Formula; Symmetry; System; Method; Remark; Total magnetization of the cell [μB]; Highest spin moment of any atom [μB]
cubic SrF2; Fm-3m; silver substituting for strontium, site fraction 1/8; mBJ; -; 1; 0.710
ordered GaSe0.5S0.5; P-6m2; antimony substituting for selenium, site fraction 1/8; optB88-vdW; doubtful; 0.333; 0.142